Computed values

C₆H₆CuIN₂O (space group #14) by r²SCAN+rVV10 → total magnetic moment per atom 0.00 μB per atom